First-principles data

SiO2 on Si3N4, added Si atom (bonded to 4 N at 1.71 to 1.80 Å; 6.8 Å into the amorphous Si3N4 from the interface) at interstitial Si (charge +2; 6.8 Å into the amorphous Si3N4 from the interface) in a stack
functional: hybrid DFT (HSE06)
remark: one small model of the interface; includes a wider rearrangement of the stack; a bond of the stack has broken
IAO partial charge on Si in the ground state: 1.51 e

SiO<sub>2</sub>/Si(110), Si atom (bonded to 3 Si at 2.34 to 2.38 Å and 1 Sb at 2.62 Å; bonded to the added Sb; 1.0 Å into the Si from the interface) at a Si dangling bond (backed by two O and one Si) with Sb in place of the Si (charge 0; 1.7 Å into the amorphous SiO2 from the interface) in a stack
functional: hybrid DFT (HSE06)
remark: one small model of the interface
IAO partial charge on Si in the ground state: -0.22 e

HfO2/SiO2 on Si(001), Si atom (bonded to 4 O at 1.55 to 1.75 Å; 2.7 Å from the defect's centre; 1.1 Å into the amorphous SiO2 from the SiO2/HfO2 interface nearest the channel's upper face) at an O vacancy (charge +2; 0.1 Å into the amorphous HfO2 from the SiO2/HfO2 interface nearest the channel's upper face) in a stack
functional: hybrid DFT (HSE06)
remark: one small model of the interface; includes a wider rearrangement of the stack; atoms move off their sites
IAO partial charge on Si in the ground state: 1.77 e

SiO<sub>2</sub>/4H-SiC(1-100) stack, Si atom (bonded to 2 O at 1.59 to 1.62 Å and 1 C at 1.91 Å; 2.5 Å from the defect's centre; 1.3 Å into the amorphous SiO2 from the interface) at interstitial C (charge +1; spin moment 1 μB; 0.9 Å into the 4H-SiC from the interface) in a stack
functional: hybrid DFT (HSE06)
remark: one small model of the interface; includes a wider rearrangement of the stack; atoms move off their sites
IAO partial charge on Si in the ground state: 1.26 e

a-SiO<sub>2</sub>/a-InGaZnO<sub>4</sub> stack (model 2), Si atom (bonded to 3 O at 1.62 Å and 1 N at 1.67 Å; bonded to the added N; 3.2 Å into the amorphous SiO2 from the interface) at an O vacancy with added N (charge -1; 1.7 Å into the amorphous SiO2 from the interface) in a stack
functional: hybrid DFT (HSE06)
remark: one small model of the interface
IAO partial charge on Si in the ground state: 1.73 e

amorphous Al2O3 on amorphous SiO2, Si atom (bonded to 4 O at 1.61 to 1.66 Å; bonded to the added O; 1.7 Å into the amorphous SiO2 from the interface) at interstitial O (charge -2; 0.4 Å into the amorphous SiO2 from the interface) in a stack
functional: hybrid DFT (HSE06)
remark: one small model of the interface; includes a wider rearrangement of the stack; atoms move off their sites; a lower structure may be missing
IAO partial charge on Si in the ground state: 1.82 e

GaN capped with SiO<sub>2</sub> on its polar surfaces, Si atom (bonded to 3 O at 1.62 to 1.65 Å and 1 Ga at 2.48 Å; 1.7 Å from the defect's centre; 1.7 Å into the amorphous SiO2 from the interface at the Ga face (0001) of GaN) at an O vacancy (charge 0; 0.7 Å into the amorphous SiO2 from the interface at the Ga face (0001) of GaN) in a stack
functional: hybrid DFT (HSE06)
remark: one small model of the interface
IAO partial charge on Si in the ground state: 1.45 e

SiO2 on Si0.75Ge0.25(001) strained to Si, Si atom (bonded to 3 Si at 2.32 to 2.36 Å and 1 Ge at 2.39 Å; 3.8 Å from the defect's centre; 7.8 Å into the Si0.75Ge0.25 from the interface) at a Ge vacancy (charge -1; spin moment 1 μB; 7.7 Å into the Si0.75Ge0.25 from the interface) in a stack
functional: hybrid DFT (HSE06)
remark: one small model of the interface; the alloy is an ordered stand-in
IAO partial charge on Si in the ground state: 0.00 e

Si<sub>0.5</sub>Ge<sub>0.5</sub> grown pseudomorphically on Si(001), Si atom (bonded to 2 Si at 2.37 to 2.49 Å and 1 Ge at 2.44 Å; 1.9 Å from the defect's centre; 3.6 Å into the Si0.5Ge0.5 from the interface) at a Si vacancy (charge -2; 4.9 Å into the Si0.5Ge0.5 from the interface) in a stack
functional: hybrid DFT (HSE06)
remark: one small model of the interface
IAO partial charge on Si in the ground state: 0.05 e

HfO2/SiO2 on Si0.75Ge0.25(001) strained to Si, Si atom (bonded to 1 O at 1.63 Å, 1 C at 1.86 Å and 2 Ge at 2.37 Å; bonded to the added C; 0.4 Å into the Si0.75Ge0.25 from the Si0.75Ge0.25/SiO2 interface at the channel's lower face) at a Si dangling bond (backed by two Ge and one O) with added CH3 (charge 0; 1.1 Å into the amorphous SiO2 from the Si0.75Ge0.25/SiO2 interface at the channel's lower face) in a stack
functional: hybrid DFT (HSE06)
remark: one small model of the interface; the alloy is an ordered stand-in
IAO partial charge on Si in the ground state: 0.93 e

Si3N4 on Si(111), Si atom (bonded to 4 N at 1.69 to 1.90 Å; 3.3 Å from the defect's centre; 1.4 Å into the amorphous Si3N4 from the interface) at an N vacancy (charge +1; 1.2 Å into the amorphous Si3N4 from the interface) in a stack
functional: hybrid DFT (HSE06)
remark: one small model of the interface; atoms move off their sites
IAO partial charge on Si in the ground state: 1.46 e

amorphous Hf<sub>0.5</sub>Zr<sub>0.5</sub>O<sub>2</sub>/amorphous SiO<sub>2</sub> heterostructure, Si atom (bonded to 3 O at 1.60 to 1.65 Å and 1 Si at 2.58 Å; 1.4 Å from the defect's centre; 3.4 Å into the amorphous SiO2 from the interface) at an O vacancy (charge 0; 3.1 Å into the amorphous SiO2 from the interface) in a stack
functional: hybrid DFT (HSE06)
remark: one small model of the interface
IAO partial charge on Si in the ground state: 1.46 e